TaIr3 (#221), on the lattice of CrIr3
functional: MS2
density of electronic states g(E) within roughly 0.2 eV on either side of the Fermi level: 0.292 states/eV per atom
⟨v_F⟩: 7.104 10⁵ m/s

TlGaBi2 (#123)
functional: LAK
density of electronic states g(E) within roughly 0.2 eV on either side of the Fermi level: 0.456 states/eV per atom

CoTiO2Br2, two-dimensional structure, -1% uniaxial strain in its plane, at right angles to a shortest lattice vector
functional: LDA
remark: doubtful
density of electronic states g(E) within roughly 0.2 eV on either side of the Fermi level: 0.541 states/eV per atom
spin polarization P close to the Fermi level: -92.24 %

Mn3ZnN (#221), -1% biaxial strain in the (001) plane
functional: PBEsol
density of electronic states g(E) within roughly 0.2 eV on either side of the Fermi level: 0.776 states/eV per atom
spin polarization P close to the Fermi level: -15.74 %
highest spin moment of any atom: 1.159 Bohr magnetons
strain energy: 4.111 meV/atom
avg. in-plane stress (+ = tension): -5.813 GPa
experiment: unstrained Mn3ZnN (cubic, Pm-3m): ordered moment 1 μB (for Mn, 4.2 K, Mn II site)

Ba2MnVO6 (#25)
functional: PBE
density of electronic states g(E) within roughly 0.2 eV on either side of the Fermi level: 0.199 states/eV per atom
spin polarization P close to the Fermi level: 11.71 %
highest spin moment of any atom: 3.255 Bohr magnetons

L12 TiPt3
functional: AM05
density of electronic states g(E) within roughly 0.2 eV on either side of the Fermi level: 0.381 states/eV per atom
⟨v_F⟩: 2.709 10⁵ m/s

Co2CuAl3 (#12)
functional: r2SCAN
density of electronic states g(E) within roughly 0.2 eV on either side of the Fermi level: 0.596 states/eV per atom
spin polarization P close to the Fermi level: -42.08 %
highest spin moment of any atom: 1.189 Bohr magnetons

rock-salt zirconium mononitride (#225)
functional: rSCAN
density of electronic states g(E) within roughly 0.2 eV on either side of the Fermi level: 0.330 states/eV per atom
⟨v_F⟩: 10.32 10⁵ m/s

ScTiO3 (#167), on the lattice of ScYO3
functional: PBEsol
density of electronic states g(E) within roughly 0.2 eV on either side of the Fermi level: 0.711 states/eV per atom
spin polarization P close to the Fermi level: 99.96 %
highest spin moment of any atom: 0.731 Bohr magnetons

anti-NiAs-type niobium mononitride, +1.6% uniaxial strain along [1-100], other dimensions held
functional: LAK
density of electronic states g(E) within roughly 0.2 eV on either side of the Fermi level: 0.296 states/eV per atom
⟨v_F⟩: 4.170 10⁵ m/s

rock-salt vanadium monocarbide (#225)
functional: r2SCAN
density of electronic states g(E) within roughly 0.2 eV on either side of the Fermi level: 0.541 states/eV per atom
⟨v_F⟩: 4.874 10⁵ m/s

Ag3Cu3Sn2 (#6), -3% biaxial strain in the (001) plane, other dimensions held
functional: PBE+D3(BJ)
density of electronic states g(E) within roughly 0.2 eV on either side of the Fermi level: 0.237 states/eV per atom

WReS4 (#187)
functional: r2SCAN+D3(BJ)
density of electronic states g(E) within roughly 0.2 eV on either side of the Fermi level: 0.565 states/eV per atom

AgGaOTe (#160), at 2 GPa
functional: LDA
density of electronic states g(E) within roughly 0.2 eV on either side of the Fermi level: 0.311 states/eV per atom

InGa4AsSb4 (#160), -2% biaxial strain in the (0001) plane
functional: PBEsol
density of electronic states g(E) within roughly 0.2 eV on either side of the Fermi level: 0.066 states/eV per atom
strain energy: 8.375 meV/atom
avg. in-plane stress (+ = tension): -2.316 GPa

Au (Fm-3m)
functional: LDA
density of electronic states g(E) within roughly 0.2 eV on either side of the Fermi level: 0.280 states/eV per atom
⟨v_F⟩: 13.46 10⁵ m/s
modulus of rigidity (Hill average): 25.05 GPa
Young's modulus (Voigt–Reuss–Hill average): 72.07 GPa
stiffness matrix element C11: 213.4 GPa
stiffness matrix element C12: 186.0 GPa
experiment: shear modulus 27 GPa (approximate value), Young's modulus 78 GPa (293 K), C11 186 GPa (single crystal, 298 K, adiabatic), C12 157 GPa (fcc, single crystal, 298 K)

B2 HfPd
functional: BLYP
density of electronic states g(E) within roughly 0.2 eV on either side of the Fermi level: 0.939 states/eV per atom
⟨v_F⟩: 5.391 10⁵ m/s

zinc-blende hafnium mononitride, +1.2% biaxial strain in the (001) plane
functional: PBEsol
density of electronic states g(E) within roughly 0.2 eV on either side of the Fermi level: 0.324 states/eV per atom
⟨v_F⟩: 7.399 10⁵ m/s
strain energy: 3.710 meV/atom
avg. in-plane stress (+ = tension): 3.614 GPa

TiNbRu2 (#123), +1% biaxial strain in the (001) plane
functional: revTPSS
density of electronic states g(E) within roughly 0.2 eV on either side of the Fermi level: 0.843 states/eV per atom
⟨v_F⟩: 3.579 10⁵ m/s

TiTaAl6 (#12), +2% biaxial strain in the (001) plane
functional: PBEsol
density of electronic states g(E) within roughly 0.2 eV on either side of the Fermi level: 0.298 states/eV per atom
strain energy: 9.377 meV/atom
avg. in-plane stress (+ = tension): 4.793 GPa

TaNbAsP (#25), +0.8% uniaxial strain along [010]
functional: r2SCAN
density of electronic states g(E) within roughly 0.2 eV on either side of the Fermi level: 0.133 states/eV per atom

Au3La (#225)
functional: PBE
remark: doubtful
density of electronic states g(E) within roughly 0.2 eV on either side of the Fermi level: 0.356 states/eV per atom

La2CoSnO6 (#225), at 10 GPa
functional: PBE
density of electronic states g(E) within roughly 0.2 eV on either side of the Fermi level: 0.175 states/eV per atom
spin polarization P close to the Fermi level: -2.98 %
highest spin moment of any atom: 0.090 Bohr magnetons

Si2CGe (#31), -2.25% biaxial strain in the (001) plane
functional: LDA
density of electronic states g(E) within roughly 0.2 eV on either side of the Fermi level: 0.137 states/eV per atom

CuO2 (P42/mnm)
functional: PBEsol
density of electronic states g(E) within roughly 0.2 eV on either side of the Fermi level: 1.009 states/eV per atom

AuPAsI (#25)
functional: RPBE
density of electronic states g(E) within roughly 0.2 eV on either side of the Fermi level: 0.461 states/eV per atom
⟨v_F⟩: 7.340 10⁵ m/s

Heusler Ni2MnSn (#225)
functional: PBE
density of electronic states g(E) within roughly 0.2 eV on either side of the Fermi level: 0.651 states/eV per atom
⟨v_F⟩: 4.493 10⁵ m/s
spin polarization P close to the Fermi level: -26.23 %
highest spin moment of any atom: 3.544 Bohr magnetons

NiZnAl2 (#11), +2% biaxial strain in the (010) plane, other dimensions held
functional: PBE
density of electronic states g(E) within roughly 0.2 eV on either side of the Fermi level: 0.312 states/eV per atom
strain energy: 8.330 meV/atom
avg. in-plane stress (+ = tension): 4.651 GPa

copper monoselenide (CuSe) (#216)
functional: LDA (VWN)
density of electronic states g(E) within roughly 0.2 eV on either side of the Fermi level: 0.776 states/eV per atom
⟨v_F⟩: 5.471 10⁵ m/s

Sc3LaN (#221)
functional: RPBE
density of electronic states g(E) within roughly 0.2 eV on either side of the Fermi level: 1.480 states/eV per atom

HfTaVSi6 (#3)
functional: PW91
density of electronic states g(E) within roughly 0.2 eV on either side of the Fermi level: 0.267 states/eV per atom

BaSb2 (P6/mmm)
functional: PBE
density of electronic states g(E) within roughly 0.2 eV on either side of the Fermi level: 0.635 states/eV per atom
⟨v_F⟩: 4.874 10⁵ m/s